First-principles data

With r2SCAN+D3(BJ), we obtain for InSbTe2S (space group Cm) (remark: doubtful: the cell and its end members may not have kept one structure) an energy of mixing from InSbS3 and InSbTe3 in the P3m1 structure of 35.5 meV/atom.